DFT results

CdAl4As4Se (R3m), point defect Te_As (site 1 of 4), 1-in-16 replacement / DFT (LDA) (remark: doubtful: it includes the strain energy of another functional's geometry) / energy of substitution 0.9 eV
In4P2AsSb (Cm), neutral point defect V_In (site 2 of 8), 32-atom cell, chemical potentials of the pure elements / DFT (LDA) (remark: doubtful: it includes the strain energy of another functional's geometry) / formation enthalpy 3.2 eV